DFT results

crystal  case  method  remark  coverage-induced shift of the transition-state energy from its clean-surface value, both relative to the gas phase [eV]
bond-breaking step CH3CH(CH3)OH* → CH3C(CH3)OH* + hydrogen adatom on molybdenum (110) with a preadsorbed (CH3)3CN density of 2.9 nm⁻²  slab cell with a surface area of 1.75 nm²  optB88-vdW//rev-vdW-DF2  the same calculation in rev-vdW-DF2 missed its lab check on clean surfaces' barriers; the clean surface's cell may differ in width  0.93
the reaction Ru(Me-amd)2(CO)2* → Ru(Me-amd)2(CO)* + CO* on Al-terminated RuAl(100) precovered with 1.9 CH3CH(CH2)CH3 per nm²  1.61 nm² cell, Me-amd: N,N'-dimethylacetamidinate  rev-vdW-DF2  this method missed its lab check on clean surfaces' barriers; the saddle has no imaginary mode on a rigid slab; DFT didn't follow the whole path; it binds differently on the clean surface  -0.77